Computed values

We ran r2SCAN molecular dynamics on the recoil ejection of Cl from the surface of initially bare amorphous HfO2, with O replaced by 2 Cl at 0.8 per nm² (single recoil event of 7.342 eV, Cl knocked outward at 0° to the surface normal, starting 0.44 Å below the highest atom, 2 Cl-Hf bonds to the substrate, 1.19 nm² supercell at 0 K) (remark: the fragment may still share charge with the slab where its flight was stopped; a learned potential made the glass) and found that its Cl restoring force (t = 74.79 fs) is 0.63 eV/Å and its Cl restoring force (t = 89.89 fs) is 0.41 eV/Å.